DFT results

Within r²SCAN, CuTlO2 (R-3m) is found to have a cell volume per atom of 15 Å^3/atom.
Ca2Sc2Si2O (I4/mmm) was studied in r2SCAN-L, where its cell volume per atom equals 20 Å^3/atom.
SrCa5O6 (C2/m) was studied in r2SCAN+rVV10, where its cell volume per atom equals 14 Å^3/atom.
IrZn2 (Fm-3m) was studied in r²SCAN, where its cell volume per atom equals 17 Å^3/atom.
Ba4Pd4Te3Se (Imm2) was studied in HSE, where its cell volume per atom equals 28 Å^3/atom.
Al3InS6 (Cm) (+1% biaxial strain in the (001) plane) was studied in MACE-MPA-0 (machine-learned potential), where its cell volume per atom equals 27 Å^3/atom.
Within MACE-MPA-0 (machine-learned potential), Ba3SrHf2Se8 (C2) is found to have a cell volume per atom of 34 Å^3/atom.
Within HSE, VAg3Cu2 (P4/mmm) (remark: not the ground state; doubtful) is found to have a cell volume per atom of 15 Å^3/atom.
Within r²SCAN, SrBiBS4 (C2/m) is found to have a cell volume per atom of 24 Å^3/atom.
Ta3Ru (Immm) was studied in optB86b-vdW, where its cell volume per atom equals 17 Å^3/atom.
Cs2K2Cd4AsP3 (Cm) was studied in HISS, where its cell volume per atom equals 31 Å^3/atom.
Within r2SCAN+rVV10, Zr3S4Te2 (P-3m1) (pressurized to 3 GPa) is found to have a cell volume per atom of 24 Å^3/atom.